First-principles data

W2MoAl (space group Ama2), Fe substituting for Mo, 1 in 8 | DFT (PBEsol) | substitution energy: 0.81 eV
orthorhombic Ca₂Zn₃Ga₄Si (space group C222, orthorhombic), mercury substituting for gallium (site 2 of 3), on 1 of 12 sublattice sites | PET-MAD-S 1.6 (machine-learned potential) | substitution energy: 0.37 eV